According to DFT-r2SCAN, PtW (Pmma) has a longest Pt–neighbour distance in the first coordination sphere of 2.840 Å.

At the DFT-r2SCAN level, Cu₅Pt (Cmmm) (uniaxial strain ε = +1% along [001]) shows a longest Pt–neighbour distance in the first coordination sphere of 2.614 Å and a mean transverse strain ε_trans of -0.392 %.

According to DFT (LDA), MnP-type PtGe (Pnma) (biaxially strained by +1.5% in the (001) plane) has a longest Pt–neighbour distance in the first coordination sphere of 2.975 Å and a strain component in the direction normal to (001) of -1.656 %.

At the DFT-PBE level, PdPt₂CoSi₄ (Pm) (biaxially strained by +2% in the (100) plane) shows a longest Pt–neighbour distance in the first coordination sphere of 3.014 Å and a strain component in the direction normal to (100) of -1.552 %.

According to DFT-PBE, NiPtSi₂ (Pmn2₁) (biaxially strained by -1% in the (001) plane) has a longest Pt–neighbour distance in the first coordination sphere of 2.846 Å and a strain component in the direction normal to (001) of 0.995 %.

At the DFT-PBEsol level, PdPt₃GeSi₃ (Pm) (uniaxial strain ε = -2.4% along [010]) shows a longest Pt–neighbour distance in the first coordination sphere of 2.998 Å and a mean transverse strain ε_trans of 0.884 %.

According to DFT-PBEsol, NiPt₈Fe₇ (Cmmm) (biaxially strained by -2% in the (001) plane) has a longest Pt–neighbour distance in the first coordination sphere of 2.723 Å and a strain component in the direction normal to (001) of 1.479 %.

At the DFT-PBE level, Ga₃Zn₃Pt₄ (P2/m) (biaxially strained by +1.6% in the (001) plane) shows a longest Pt–neighbour distance in the first coordination sphere of 3.061 Å and a strain component in the direction normal to (001) of -1.814 %.

According to DFT-r2SCAN, PtNi3Si4 (Pm) (+1.5% biaxial strain in the (001) plane) has a longest Pt–neighbour distance in the first coordination sphere of 2.770 Å and a strain component in the direction normal to (001) of -1.372 %.

At the DFT-PBEsol level, Ni₄PtCoFe₂ (Pmm2) (uniaxial strain ε = +1.5% along [010]) shows a longest Pt–neighbour distance in the first coordination sphere of 2.579 Å and a mean transverse strain ε_trans of -0.504 %.

At the DFT-PBE level, FeCo5Pt6 (Cmmm) (-1.5% biaxial strain in the (001) plane) shows a longest Pt–neighbour distance in the first coordination sphere of 2.722 Å and a strain component in the direction normal to (001) of 1.085 %.

According to DFT-PBE, Ni₃PtGe₂Si₂ (Pm) (biaxially strained by +1% in the (100) plane) has a longest Pt–neighbour distance in the first coordination sphere of 2.888 Å and a strain component in the direction normal to (100) of -0.944 %.

At the DFT-PBE level, Sn₂CuPt (Pnnm) (biaxially strained by -1.5% in the (001) plane) shows a longest Pt–neighbour distance in the first coordination sphere of 2.765 Å.

According to DFT-r2SCAN, Al₄CuPt (Cmmm) (3 GPa) has a longest Pt–neighbour distance in the first coordination sphere of 2.840 Å and a volumetric strain of -2.368 %.

At the DFT (LDA) level, Ni₂PtTiSi₄ (Pm) (15 GPa) shows a longest Pt–neighbour distance in the first coordination sphere of 2.947 Å and a volumetric strain of -8.167 %.

According to DFT-PBEsol, PdPtSi₂ (Pmn2₁) has a longest Pt–neighbour distance in the first coordination sphere of 2.891 Å.